Computed values

Crystal; Space group; System; Theory; Remark; Result
tetragonal tungsten(VI) oxytetrabromide; I4; -0.75% biaxial strain in the (001) plane; r2SCAN+rVV10; -; "energy relative to the unstrained cell 0.395 meV/atom; mean in-plane stress, positive in tension -0.238 GPa"
triclinic Pb4Cu4TeSSe4; P-1; +2.4% biaxial strain in the (100) plane; vdW-DF3-opt2; -; "energy relative to the unstrained cell 2.126 meV/atom; mean in-plane stress, positive in tension 0.613 GPa"
Mo4Ru5Al; P4/mmm; +1.5% shear strain between [100] and [001]; PET-MAD-S 1.6 (machine-learned potential); -; "energy relative to the unstrained cell 0.974 meV/atom; shear stress 1.376 GPa"
PtAgCuAl; Pmmm; +0.75% shear strain between [010] and [100]; PET-OMat-S (machine-learned potential); -; "energy relative to the unstrained cell 0.227 meV/atom; shear stress 0.634 GPa"
trigonal magnesium mercury sulfide MgHg4S5; P3m1; -3% uniaxial strain along [1-100], other dimensions held; PBEsol; -; "energy relative to the unstrained cell 5.867 meV/atom; uniaxial stress, positive in tension -2.458 GPa"
monoclinic C4HN5; P21/c; +2.4% biaxial strain in the (010) plane; rVV10; -; "energy relative to the unstrained cell 1.591 meV/atom; mean in-plane stress, positive in tension 0.802 GPa"
orthorhombic Fe3PtNi2 intermetallic; Cmmm; +2.4% shear strain between [001] and [100]; EAM (force field); -; "energy relative to the unstrained cell 1.876 meV/atom; shear stress 2.174 GPa"
cubic MoNi7 intermetallic; Fm-3m; -4.5% biaxial strain in the (001) plane; MACE-MPA-0 (machine-learned potential); -; "energy relative to the unstrained cell 46.07 meV/atom; mean in-plane stress, positive in tension -16.08 GPa"
monoclinic hafnium titanium selenide Hf2TiSe6; C2/m; -0.5% uniaxial strain along [010]; r2SCAN+D3(BJ); -; "energy relative to the unstrained cell 0.267 meV/atom; uniaxial stress, positive in tension -0.598 GPa"
2H-cuprous aluminate; -; +4.5% shear strain between [1-100] and [0001]; PBEsol; -; "energy relative to the unstrained cell 2.399 meV/atom; shear stress 1.720 GPa"
cubic ZrIr7 intermetallic; Fm-3m; +1% uniaxial strain along [110]; GFN1-xTB (tight binding); -; "energy relative to the unstrained cell 1.358 meV/atom; uniaxial stress, positive in tension 2.357 GPa"
orthorhombic titanium tungsten oxide TiWO5; Amm2; -2% biaxial strain in the (010) plane; SevenNet-l3i5 (machine-learned potential); -; "energy relative to the unstrained cell 16.11 meV/atom; mean in-plane stress, positive in tension -9.947 GPa"
tetradymite-type Sb2SeTe2; -; -2% biaxial strain in the (11-20) plane; rev-vdW-DF2; -; "energy relative to the unstrained cell 6.045 meV/atom; mean in-plane stress, positive in tension -1.628 GPa"
rhombohedral Ga5Al2P4Sb3; R3m; +2.4% biaxial strain in the (10-10) plane; r²SCAN; -; "energy relative to the unstrained cell 11.56 meV/atom; mean in-plane stress, positive in tension 3.239 GPa"
lanthanum zirconate pyrochlore; -; -1.2% biaxial strain in the (111) plane; r2SCAN+SOC; -; "energy relative to the unstrained cell 4.295 meV/atom; mean in-plane stress, positive in tension -4.064 GPa"
Li2PtH6; Fm-3m; +1% uniaxial strain along [110]; LDA; -; "energy relative to the unstrained cell 0.108 meV/atom; uniaxial stress, positive in tension 0.684 GPa"
Rh8Ge; I4/mmm; -3% biaxial strain in the (110) plane; r²SCAN; doubtful; energy relative to the unstrained cell 23.08 meV/atom
monoclinic RbInI4O12; C2; +1% biaxial strain in the (001) plane; PBEsol; -; "energy relative to the unstrained cell 0.256 meV/atom; mean in-plane stress, positive in tension 0.489 GPa"
L12 PdCu3; -; +1.5% uniaxial strain along [110], other dimensions held; r²SCAN; -; "energy relative to the unstrained cell 1.865 meV/atom; uniaxial stress, positive in tension 3.537 GPa"
monoclinic strontium calcium nickel fluoride SrCaNi4F12; C2/m; +1% biaxial strain in the (001) plane; CHGNet 0.3.0 (machine-learned potential); -; "energy relative to the unstrained cell 0.532 meV/atom; mean in-plane stress, positive in tension 0.649 GPa"
monoclinic magnesium cadmium tin oxide MgCdSn4O6; Pm; +2% biaxial strain in the (001) plane; rev-vdW-DF2; -; "energy relative to the unstrained cell 1.560 meV/atom; mean in-plane stress, positive in tension 0.860 GPa"
rhombohedral titanium telluride Ti3Te4; R-3; -1% biaxial strain in the (0001) plane; PBEsol; -; "energy relative to the unstrained cell 0.417 meV/atom; mean in-plane stress, positive in tension -0.219 GPa"
alpha-sodium monouranate; -; +3% shear strain between [010] and [100]; PET-OMat-S+D3(BJ) (machine-learned potential); -; "energy relative to the unstrained cell 1.179 meV/atom; shear stress 0.912 GPa"
scheelite-type lutetium orthovanadate; I41/a; +2% uniaxial strain along [110]; PET-MAD-S 1.6 (machine-learned potential); -; "energy relative to the unstrained cell 2.370 meV/atom; uniaxial stress, positive in tension 3.326 GPa"
β-beryllia; -; +0.5% biaxial strain in the (001) plane; PBEsol; -; "energy relative to the unstrained cell 0.373 meV/atom; mean in-plane stress, positive in tension 2.027 GPa"
rhombohedral rubidium yttrium sulfide RbYS2; R-3m; +2.4% shear strain between [11-20] and [0001]; PBEsol; -; "energy relative to the unstrained cell 1.346 meV/atom; shear stress 0.680 GPa"
monoclinic Bi3SbV4O16; P2; +1.6% biaxial strain in the (100) plane; r²SCAN; -; "energy relative to the unstrained cell 2.247 meV/atom; mean in-plane stress, positive in tension 1.894 GPa"
tetragonal Cs2NiBrCl5; I4mm; +2.4% biaxial strain in the (001) plane; PBEsol; -; "energy relative to the unstrained cell 1.637 meV/atom; mean in-plane stress, positive in tension 0.427 GPa"
hexagonal LuAu2 intermetallic; P6/mmm; +3.6% uniaxial strain along [0001], other dimensions held; PET-OMat-S (machine-learned potential); -; "energy relative to the unstrained cell 8.399 meV/atom; uniaxial stress, positive in tension 3.478 GPa"
rhombohedral scandium titanium nitride Sc3Ti5N8; R-3m; -1% uniaxial strain along [1-100]; MACE-MPA-0 (machine-learned potential); -; "energy relative to the unstrained cell 1.299 meV/atom; uniaxial stress, positive in tension -4.085 GPa"
YbAsO4; I41/amd; -1.5% uniaxial strain along [001]; MACE-MPA-0 (machine-learned potential); -; "energy relative to the unstrained cell 1.598 meV/atom; uniaxial stress, positive in tension -2.419 GPa"
monoclinic indium aluminum antimonide InAl5Sb6; Pm; +1% biaxial strain in the (001) plane, other dimensions held; PET-OMAD-S (machine-learned potential); -; "energy relative to the unstrained cell 2.313 meV/atom; mean in-plane stress, positive in tension 1.191 GPa"